CCH$_2$CHCCCH$_2$CHC* + O* → CCHCH$_2$CCCHCHC* + OH* step on the (111) surface of Ir
functional: RPBE//rev-vdW-DF2
remark: not checked against measurements
reaction energy (each species adsorbed separately): -0.05 eV

a-SiO$_2$ (normal density, bond-switching model), one Kr atom, lowest-energy solute site in one amorphous cell, centred 3.6 Å from the nearest atom of the solute-free host, minimum solute–host separation r(Kr–O) = 3.61 Å
functional: r2SCAN on r2SCAN+rVV10 geometries
remark: not checked against measurements; the glass is a bond-switching model
solution energy (from the free gas, negative if bound): -0.10 eV

a-HfO$_2$ (6.7 OH/nm²), reaction AlMe3 → AlMe2* + Me* (AlMe3 = trimethylaluminium), 1.19 nm² surface unit cell
functional: HSE06-D3(BJ)//r2SCAN+rVV10
remark: r2SCAN+rVV10 missed its lab check on barriers; one patch of a glass that a learned potential made
activation barrier (from the adsorbed state): 0.70 eV
transition-state energy (relative to the separated reactants): -1.14 eV

an adlayer of NO on Si-terminated hexagonal MoSi2(10-11), 1.07 nm² cell
functional: rev-vdW-DF2
remark: not checked against measurements; the surface itself rearranges; at best metastable in rev-vdW-DF2
mean adsorption energy per adsorbate (negative if bound) (4.7 per nm²): -2.31 eV
mean adsorption energy per adsorbate (negative if bound) (6.6 per nm²): -2.08 eV
mean adsorption energy per adsorbate (negative if bound) (7.5 per nm²): -1.96 eV
mean adsorption energy per adsorbate (negative if bound) (9.4 per nm²): -1.83 eV